First-principles data

a single Cu adatom on Cu(100) with Cr in a quarter of its top layer by transition-state theory on r²SCAN+rVV10 with PBEsol's prefactor (remark: not checked against measurements; the added element's arrangement is assumed; the prefactor is assumed, and may be tenfold off) -> rate per path of exchange with a surface atom (25 °C) 0.0076 s⁻¹, rate per path of exchange with a surface atom (100 °C) 7.0 s⁻¹, rate per path of exchange with a surface atom (250 °C) 17000 s⁻¹, rate per path of exchange with a surface atom (400 °C) 1.2e+06 s⁻¹
Mo self-adatom on Mo(110) with 25 at.% Pb in the outermost layer by transition-state theory on r²SCAN+rVV10 (remark: not checked against measurements; the adatom is metastable, as it's lower once it enters or rearranges the surface; the added element's arrangement is assumed; the prefactor is assumed, and may be tenfold off) -> rate per path of exchange with a surface atom (25 °C) 1.2e-15 s⁻¹, rate per path of exchange with a surface atom (100 °C) 4.4e-10 s⁻¹, rate per path of exchange with a surface atom (250 °C) 0.00096 s⁻¹, rate per path of exchange with a surface atom (400 °C) 3.1 s⁻¹
a single Mo adatom on W(110) with In in a quarter of its top layer by transition-state theory on PBEsol with r²SCAN+rVV10's prefactor (remark: not checked against measurements; the added element's arrangement is assumed; the prefactor is assumed, and may be tenfold off) -> rate per path of exchange with a surface atom (25 °C) 3.7e-29 s⁻¹, rate per path of exchange with a surface atom (100 °C) 8.2e-21 s⁻¹, rate per path of exchange with a surface atom (250 °C) 2.6e-11 s⁻¹, rate per path of exchange with a surface atom (400 °C) 5e-06 s⁻¹
lone Cu adatom on the Co-alloyed Ta(110) surface, with Co in 25% of top-layer sites by transition-state theory on r²SCAN+rVV10 with PBEsol's prefactor (remark: not checked against measurements; the slab's magnetism may be an artefact; the added element's arrangement is assumed; the prefactor is assumed, and may be tenfold off) -> rate per path of exchange with a surface atom (25 °C) 0.24 s⁻¹, rate per path of exchange with a surface atom (100 °C) 98 s⁻¹, rate per path of exchange with a surface atom (250 °C) 93000 s⁻¹, rate per path of exchange with a surface atom (400 °C) 4.2e+06 s⁻¹
Mo adatom on Ru(10-10) by transition-state theory on r²SCAN+rVV10 with PBEsol's prefactor (remark: this method missed its lab check on barriers; the slab's magnetism may be an artefact; the prefactor is assumed, and may be tenfold off) -> rate per path of exchange with a surface atom (25 °C) 8.2e-16 s⁻¹, rate per path of exchange with a surface atom (100 °C) 2.9e-10 s⁻¹, rate per path of exchange with a surface atom (250 °C) 0.00064 s⁻¹, rate per path of exchange with a surface atom (400 °C) 2.1 s⁻¹